* Si(001) 2x1 (rest of the surface covered with H), reaction I* + H* → HI(g) (recombinative desorption) at neighbouring atoms of two dimers in one row (Si-I and Ge-H), 2.36 nm² supercell: r2SCAN+rVV10 zero-point correction to ΔE$_{rxn}$ to the separated products -0.08 eV
* SiO$_{2}$(101) (α-cristobalite) with a surface hydroxyl density of 4.9 nm⁻² in the form of single silanols, etch step (*NH)(*O)2SiF + HF(g) + NH3(g) → (*O)2SiF2···*NH2 + NH3(g) (HF adding across the Si-N back bond, with NH3 as the proton's relay; NH in place of one of the site's O neighbours), 1.63 nm² surface cell: r2SCAN+rVV10 zero-point energy correction to the reaction energy, from separated reactants to separated products 0.16 eV
* GaN (10$\bar{1}$0) surface, otherwise clean, reaction Al(CH3)2* + H* → AlCH3* + CH4(g) (elimination from an adsorbed fragment; the group's CH3 leaves with the other site's H) at two bonded surface atoms (Ga-H and N-Al(CH3)2), 1.32 nm² surface cell: r2SCAN+rVV10 (remark: the initial surface has a lower form; the surface rearranged as it relaxed) change in the reaction energy on including ZPE, with the products fully separated 0.04 eV
* amorphous Si3N4 with 4.3 NH2 and 4.3 NH per nm², etch step (*N)SiF3 + HF(g) → *NH + SiF4(g) (HF breaking the last Si-N back bond, with a neighbouring group of the surface as the proton's relay; once the site has reacted with 2 HF), at the Si that starts bonded to F at 1.58, F at 1.58, F at 1.58 and N at 1.67 Å, whose 1.67 Å bond breaks, 1.16 nm² cell: r2SCAN+rVV10 (remark: its edge-sharing tetrahedra may be unusually reactive; one patch of a glass that a learned potential made; one site of one small amorphous model; the surface is metastable, as it has a lower form) zero-point energy correction to the reaction energy from separated reactants to separated products 0.07 eV
* hydroxylated m-ZrO$_{2}$(001) with 7.5 bridging OH per nm², reaction O-H* + O-Ta(NMe2)4* → (O)2Ta(NMe2)3* + HNMe2 (later ligand exchange; following O-H* + Ta(NMe2)5 → O-Ta(NMe2)4* + HNMe2; the grafted Ta is bonded to two O of the surface), 1.07 nm² supercell: r2SCAN+rVV10 (remark: other bonds change too) zero-point correction to ΔE$_{rxn}$ to the separated products -0.07 eV
* Ta(110) at a terrace loading of 7.3 F/nm², etch step *TaF2 + *F → TaF3(g) (the Ta is an adatom, and takes F from the terrace), 1.23 nm² surface cell: r2SCAN+rVV10 (remark: a structure isn't fully relaxed) ZPE correction to the reaction energy with products fully separated -0.03 eV
* bare InAs(110), etch step (*As)(*Br)InBr2 → the surface without it + InBr3(g) (InBr3 leaving; once the site has reacted with 3 Br2), 1.57 nm² cell: r2SCAN+rVV10 ZPE correction to the reaction energy with products fully separated -0.02 eV
* Al$_{3}$O$_{3}$N in non-crystalline form, reaction Al-N + HCl → Al-Cl + H-N of one molecule with one Al-N bond, for cleavage of one typical Al–N bond of length 1.97 Å, Al center bound to 3 O and 2 N, departing N bound to 4 Al, angles at N of 88°, 98° and 124° to the bond: r2SCAN+rVV10 (remark: a learned potential made the glass; other bonds change too; the molecule falls apart with no barrier) zero-point energy correction to the reaction energy (relative to the free gas and the empty glass) 0.18 eV
* H-terminated AlN(0001) apart from the reaction site, reaction Cl* + H* → HCl(g) (recombinative desorption) at two neighbouring top atoms (Al-Cl and Al-H), H adatoms at 0.75 per surface atom, 1.00 nm² cell: r2SCAN+rVV10 change in the reaction energy on including ZPE, with the products fully separated -0.09 eV
* 3C-SiC(001)-2×1, otherwise covered with H, reaction C2H4(g) → C2H4* (addition to dangling bonds; one C atom bonds to each site) at the two atoms of one dimer (bare Si and bare Si), 1.52 nm² surface cell: r2SCAN+rVV10 ZPE contribution to the overall reaction energy, from the separated reactants to the product 0.11 eV
* HfSiO$_{4}$ in non-crystalline form, reaction Si-O + HCl → Si-Cl + H-O of one molecule with one Si-O bond, for one 1.6 Å Si–O bond selected for low product energy, attacked Si coordinated by 4 O, leaving O by 2 Si, Si–O–Si angle 130°: r2SCAN+rVV10 (remark: a learned potential made the glass; the molecule splits at another bond first; the attacked bond doesn't fully break) zero-point energy correction to the reaction energy (relative to the free gas and the empty glass) 0.15 eV
* amorphous Si4O5N2, reaction Si-N + HBr → Si-Br + H-N of one molecule with one Si-N bond, at one 1.62 Å bond picked for a low transition state, with the attacked Si bonded to 4 N, and the leaving N to 2 Si at an angle of 142° to the bond: r2SCAN+rVV10 (remark: a learned potential made the glass; the attacked bond doesn't fully break) zero-point energy correction to the reaction energy (relative to the free gas and the empty glass) 0.17 eV
* Ge(111) covered by 1 ML H (one per top Ge atom), etch step (*Ge)2GeBr2 + Br(g) → (*Ge)GeBr3 + *Ge• (Br• breaking the Ge-Ge back bond; once the site has reacted with 1 HBr), 1.25 nm² surface cell: r2SCAN+rVV10 (remark: its electronic state is in doubt; without the halogen atom's spin-orbit coupling) ZPE(product) − ZPE(separated reactants) 0.00 eV
* GaSb(110) at zero adsorbate coverage, etch step (*Cl)(*SbH)GaCl2 → the surface without it + GaCl3(g) (GaCl3 leaving; once the site has reacted with 3 HCl), 1.58 nm² surface cell: r2SCAN+rVV10 ZPE correction to the reaction energy with products fully separated -0.03 eV
* Si(100)-(2×1), with one H on each dimer atom, etch step (*Si)2(*SiH)SiH + F2(g) → (*Si)(*SiH)SiHF + *SiF (F2 breaking the Si-Si back bond; biaxially strained by -2%), 1.14 nm² cell: r2SCAN+rVV10 ZPE(product) − ZPE(separated reactants) 0.07 eV
* SrTiO$_{3}$ in non-crystalline form, reaction Sr-O + HCl → Sr-Cl + H-O of one molecule with one Sr-O bond, at a representative 2.5 Å Sr–O bond, with the attacked Sr coordinated by 8 O, and the leaving O by 1 Ti and 3 Sr at 94°, 106° and 114° to that bond: r2SCAN+rVV10 (remark: a learned potential made the glass; other bonds change too; the molecule falls apart with no barrier; the attacked bond doesn't fully break) zero-point energy correction to the reaction energy (relative to the free gas and the empty glass) 0.16 eV